Computed values

ωB97M-V/SMD//B3LYP-D4 with 12 explicit outer waters predicts that the loss of H⁺ and H2O from [Ag(C2H3N3)(H2O)2]⁺ to give [Ag(C2H2N3)(H2O)] in water (ligand, in any protonation state: 1,2,4-triazole) (remark: this method missed its lab check; the method's mean absolute error on like measurements is 1.6 log units) has an acidity constant pK_a at 25 °C of 5.4 and a Δ_rG⦵(25 °C) of 31.0 kJ mol⁻¹.

r2SCAN-D4/SMD//B3LYP-D4 with 12 explicit outer waters gives the dissociation equilibrium [Cu(C3H4N2)(H2O)5]²⁺ ⇄ H⁺ + [Cu(C3H4N2)(OH)(H2O)3]⁺ + H2O in aqueous medium (ligand, in any protonation state: pyrazole) (remark: the same calculation in ωB97M-V/SMD missed its lab check; the method's mean absolute error on like measurements is 2.6 log units) an acidity constant pK_a at 25 °C of 2.5.

LC-ωPBE-D3(BJ)/SMD//B3LYP-D4 with no outer waters and a literature proton hydration energy predicts that the ionization equilibrium [BF3(OH)]⁻ ⇌ H⁺ + [BOF3]²⁻ in water (remark: the same calculation in ωB97M-V/SMD missed its lab check; the method's mean absolute error on like measurements is 4.1 log units) has an acidity constant pK_a at 25 °C of 28.9.

ωB97M-V/SMD//B3LYP-D4 with no outer waters and a literature proton hydration energy predicts that the aqueous equilibrium [Pb(H2O)6]²⁺ ⇌ [Pb(OH)(H2O)4]⁺ + H2O + H⁺ (remark: this method missed its lab check; the method's mean absolute error on like measurements is 4.1 log units) has an acidity constant pK_a at 25 °C of 5.1 and a Δ_rG⦵(25 °C) of 29.3 kJ mol⁻¹.

ωB97M-V/SMD//B3LYP-D4 with 12 explicit outer waters gives the aqueous-phase reaction C2H6O2 = C2H5O2⁻ + H⁺ (ligand, in any protonation state: ethylene glycol) (remark: the method's mean absolute error on like measurements is 1.1 log units) an acidity constant pK_a at 25 °C of 13.1 and a Δ_rG⦵(25 °C) of 74.6 kJ mol⁻¹.

r2SCAN-D4/SMD//B3LYP-D4 with 12 explicit outer waters predicts that the ionization equilibrium [TeO(OH)5]⁻ ⇌ H⁺ + [TeO2(OH)4]²⁻ in water (remark: the same calculation in ωB97M-V/SMD missed its lab check; the method's mean absolute error on like measurements is 2.6 log units) has an acidity constant pK_a at 25 °C of 9.6.

ωB97M-V/SMD//B3LYP-D4 with no outer waters and a literature proton hydration energy predicts that CdF2(H2O)4(aq) = CdF2(OH)(H2O)⁻ + 2 H2O + H⁺ (remark: this method missed its lab check; the method's mean absolute error on like measurements is 4.1 log units) has an acidity constant pK_a at 25 °C of 9.3 and a Δ_rG⦵(25 °C) of 53.3 kJ mol⁻¹.

ωB97M-V/SMD//B3LYP-D4 with no outer waters and a literature proton hydration energy predicts that the dissociation of aqueous [VOF3(HF)(H2O)] into H⁺ and [VOF4(H2O)]⁻ (remark: this method missed its lab check; the method's mean absolute error on like measurements is 4.1 log units) has an acidity constant pK_a at 25 °C of -11.0 and a Δ_rG⦵(25 °C) of -62.7 kJ mol⁻¹.

r2SCAN-D4/SMD//B3LYP-D4 with 12 explicit outer waters predicts that the aqueous equilibrium [VO3(OH)]²⁻ ⇌ [VO4]³⁻ + H⁺ (remark: the same calculation in ωB97M-V/SMD missed its lab check; the method's mean absolute error on like measurements is 2.6 log units) has an acidity constant pK_a at 25 °C of 11.1.

r2SCAN-D4/SMD//B3LYP-D4 with 12 explicit outer waters gives the aqueous equilibrium [Si(C2H3O2)2(OH)2(H2O)] ⇌ [Si(C2H3O2)2(OH)3]⁻ + H⁺ (ligand, in any protonation state: acetate) (remark: the same calculation in ωB97M-V/SMD missed its lab check; the method's mean absolute error on like measurements is 2.6 log units) an acidity constant pK_a at 25 °C of -3.6.

ωB97M-V/C-PCM//B3LYP-D4 with no outer waters and a literature proton hydration energy gives the ionization equilibrium [TaCl2(OH)4]⁻ ⇌ H⁺ + [TaOCl2(OH)3]²⁻ in water (remark: the same calculation in ωB97M-V/SMD missed its lab check) an acidity constant pK_a at 25 °C of 5.4.

LC-ωPBE-D3(BJ)/SMD//B3LYP-D4 with no outer waters and a literature proton hydration energy predicts that the dissociation of aqueous [PtCl(OH)3(H2O)2] into H⁺ and [PtCl(OH)4(H2O)]⁻ (remark: the same calculation in ωB97M-V/SMD missed its lab check; the method's mean absolute error on like measurements is 4.1 log units) has an acidity constant pK_a at 25 °C of 5.3.

ωB97M-V/C-PCM//B3LYP-D4 with no outer waters and a literature proton hydration energy predicts that the ionization equilibrium [VO(O2)2(H2O)]⁻ ⇌ H⁺ + [VO(O2)2(OH)]²⁻ in water (ligand, in any protonation state: peroxide) (remark: the same calculation in ωB97M-V/SMD missed its lab check) has an acidity constant pK_a at 25 °C of 10.9.

LC-ωPBE-D3(BJ)/SMD//B3LYP-D4 with no outer waters and a literature proton hydration energy predicts that the formation of [MoO3F2(H2O)]²⁻ and H⁺ from [MoO2F2(OH)]⁻ and H2O in water (remark: the same calculation in ωB97M-V/SMD missed its lab check; the method's mean absolute error on like measurements is 4.1 log units) has an acidity constant pK_a at 25 °C of 14.6.

PBE0-D3(BJ)/SMD//B3LYP-D4 with 12 explicit outer waters gives La(OH)3(H2O)5(aq) = La(OH)4(H2O)2⁻ + 2 H2O + H⁺ (remark: the same calculation in ωB97M-V/SMD missed its lab check; the method's mean absolute error on like measurements is 2.2 log units) an acidity constant pK_a at 25 °C of 10.9.

LC-ωPBE-D3(BJ)/SMD//B3LYP-D4 with no outer waters and a literature proton hydration energy predicts that the acid dissociation equilibrium [Cr(H2O)6]³⁺ ⇌ [Cr(OH)(H2O)5]²⁺ + H⁺ in water (remark: the same calculation in ωB97M-V/SMD missed its lab check; the method's mean absolute error on like measurements is 4.1 log units) has an acidity constant pK_a at 25 °C of -3.0.

DLPNO-CCSD(T)/CBS//B3LYP-D4 plus ωB97M-V/SMD solvation with no outer waters and a literature proton hydration energy gives the aqueous equilibrium CH4N5⁺ ⇌ CH3N5 + H⁺ (ligand, in any protonation state: 5-aminotetrazolate) (remark: the same calculation in ωB97M-V/SMD missed its lab check; the method's mean absolute error on like measurements is 3.2 log units) an acidity constant pK_a at 25 °C of -2.9.

ωB97M-V/SMD//B3LYP-D4 with 12 explicit outer waters plus a DLPNO-CCSD(T) correction found without them gives the aqueous equilibrium [Ge(C6H4O2)(OH)2(H2O)] ⇌ [Ge(C6H4O2)(OH)3]⁻ + H⁺ (ligand, in any protonation state: catecholate) (remark: the same calculation in ωB97M-V/SMD missed its lab check; the method's mean absolute error on like measurements is 1.9 log units) an acidity constant pK_a at 25 °C of 3.0.

ωB97M-V/SMD//B3LYP-D4 with 12 explicit outer waters gives the aqueous equilibrium [HfCl(OH)(H2O)6]²⁺ ⇌ [HfCl(OH)2(H2O)4]⁺ + H2O + H⁺ (remark: this method missed its lab check; the method's mean absolute error on like measurements is 1.6 log units) an acidity constant pK_a at 25 °C of 1.4 and a Δ_rG⦵(25 °C) of 7.9 kJ mol⁻¹.

PBE0-D3(BJ)/SMD//B3LYP-D4 with no outer waters and a literature proton hydration energy predicts that the ionization equilibrium [Pd(OH)5(H2O)]⁻ ⇌ H⁺ + [Pd(OH)6]²⁻ in water (remark: the same calculation in ωB97M-V/SMD missed its lab check; the method's mean absolute error on like measurements is 4.1 log units) has an acidity constant pK_a at 25 °C of 11.1.

PBE0-D3(BJ)/SMD//B3LYP-D4 with 12 explicit outer waters gives the aqueous equilibrium [AsO3(OH)]²⁻ ⇌ [AsO4]³⁻ + H⁺ (remark: the same calculation in ωB97M-V/SMD missed its lab check; the method's mean absolute error on like measurements is 2.2 log units) an acidity constant pK_a at 25 °C of 12.0.

ωB97M-V/SMD//B3LYP-D4 with 12 explicit outer waters gives the aqueous equilibrium [NbO(OH)4(H2O)]⁻ ⇌ [NbO2(OH)3]²⁻ + H2O + H⁺ (remark: this method missed its lab check; the method's mean absolute error on like measurements is 1.6 log units) an acidity constant pK_a at 25 °C of 11.3 and a Δ_rG⦵(25 °C) of 64.3 kJ mol⁻¹.

LC-ωPBE-D3(BJ)/SMD//B3LYP-D4 with no outer waters and a literature proton hydration energy gives the uptake of one H2O molecule by [Si(C2H4NO2)(OH)3](aq) yielding [Si(C2H4NO2)(OH)4]⁻(aq) plus H⁺(aq) (ligand, in any protonation state: glycinate) (remark: the same calculation in ωB97M-V/SMD missed its lab check; the method's mean absolute error on like measurements is 4.1 log units) an acidity constant pK_a at 25 °C of 11.4.

ωB97M-V/SMD//B3LYP-D4 with no outer waters and a literature proton hydration energy gives the aqueous equilibrium C4H15N3²⁺ ⇌ C4H14N3⁺ + H⁺ (ligand, in any protonation state: diethylenetriamine) (remark: this method missed its lab check; the method's mean absolute error on like measurements is 3.0 log units) an acidity constant pK_a at 25 °C of 5.5 and a Δ_rG⦵(25 °C) of 31.7 kJ mol⁻¹.